compound  symmetry  case  theory  calculated minimum vertical band gap [eV]
ordered Sn0.5Si0.5O2  Cmmm, #65  -3% biaxial strain in the (001) plane  SCAN  3.506
CaZnSeTe  R3m, #160  -  HSE06@PBE  2.072